DFT results

Task: estimate the ωB97X-D3(BJ) result for the gas-phase conversion of SiH3N(CH3)2 to PH2SiH3 via protonolysis by PH3 with release of HN(CH3)2.
Answer: Si-P bond length in the first product (bond formed by the reaction) 2.24 angstrom, Mayer bond order (MBO) of the newly formed Si–P bond in the first product 1.06, partial atomic charge (Hirshfeld) on Si in product 1 0.25 e, newly formed H–N bond distance in product 2 1.01 angstrom and H–N Mayer bond order in the second product (new bond) 0.98

Task: estimate the r2SCAN+rVV10 result for AlN in the NaCl (B1) structure containing 4.17% strontium and 4.17% germanium on the metal sites (fully relaxed Al44Sr2Ge2N48 supercell, one special quasi-random structure) (remark: this method missed its lab check).
Answer: energy relative to the wurtzite-type (B4) structure 420.8 meV per formula unit

Task: estimate the optB88-vdW on rev-vdW-DF2 geometries result for an ordered monolayer of the amine C12H27N (R-NH2 → RNH2*, R = dodecyl) on bare rutile GeO2(110) (2.8 molecules per nm², 1 per cell) (remark: this kind of calculation missed its lab check; sensitive to the slab's thickness; such changes were mostly too negative).
Answer: surface-dipole contribution to the work function change on coating (vacuum-level step, no band bending) -2.76 eV

Task: estimate the RPBE//rev-vdW-DF2 result for SiCl4 adsorbed on Si-terminated C54-TiSi2(111) precovered with 3.7 N(CH3)2 per nm² (1.36 nm² cell) (remark: the same calculation in rev-vdW-DF2 missed its lab check on clean surfaces).
Answer: adsorption energy E_ads (negative = bound) 0.23 eV and adsorption energy penalty vs. the clean surface (positive = weaker binding) 0.02 eV